## Fd$\bar{3}$m C(111) on Pnnm InS(010)
r2SCAN+rVV10 with HSE06 band edges results
valence band offset ΔE$_{v}$ (positive if lower in InS): -0.477 eV
conduction band offset ΔE$_{c}$ (positive if lower in InS): 2.94 eV

## P6$_{3}$/mmc Zr$_{2}$N$_{2}$S(0001) on Imma Zn$_{2}$SnO$_{4}$(101) [spinel (111)]
r2SCAN+rVV10 with HSE06 band edges results
valence band offset ΔE$_{v}$ (positive if lower in Zn$_{2}$SnO$_{4}$): 1.97 eV
conduction band offset ΔE$_{c}$ (positive if lower in Zn$_{2}$SnO$_{4}$): 0.590 eV